Simulation summary

## 4H-silicon carbide, Si–O defect pair (Si_C–O_i), at a hexagonal (h) C lattice site, total spin moment 1 μB in the -1 charge state and 0 μB in the -2 charge state
HISS + one-dimensional multiphonon theory with HSE06 coupling results
remark: one charge is never the lowest (negative U); such values missed their lab check badly, and real capture can be far faster
direct multiphonon electron capture cross-section at 300 K, charge state -1: 1.8e-16 cm²